bare Cu(111) vs. amorphous Si₃N₄, NH₂ and NH densities 4.3 and 4.3 nm⁻², initial uptake of bis(cyclopentadienyl)cobalt with no inhibitor, partial pressure of the precursor: 10 Pa / transition-state theory on optB88-vdW//r2SCAN+rVV10 (no better than guessing on published processes) (remark: r2SCAN+rVV10 missed its lab check on sticking probabilities; first steps on ideal surfaces, not a film's selectivity; one patch of a glass that a learned potential made; the slab has a lower form; this approach missed its lab check on selectivity; uptake on Cu(111) may be too high; uptake on Si3N4 may be too low) / log10 of the uptake rate on Cu(111) over that on Si3N4 (150 °C) 10.4 / log10 of the uptake rate on Cu(111) over that on Si3N4 (250 °C) 8.7 / log10 of the uptake rate on Cu(111) over that on Si3N4 (350 °C) 6.5